Computed values

low-density amorphous InGaZnO4 (5.24 g/cm³), H atom (neighbours Ga at 1.53 Å (which has 3 O); nearest O at 2.56 and 2.62 Å) at interstitial H (charge -1; as H on metal; nearest metals Ga at 1.5 Å, Ga at 2.8 Å, Zn at 3.0 Å, Ga at 3.1 Å and Zn at 3.7 Å); HSE06 on r2SCAN geometries (remark: such values missed their lab check, which had only other elements; a learned potential made the glass; usually not the lowest form at this charge); NQCC C_Q for ²H: 0.078 MHz; EFG tensor asymmetry: 0.02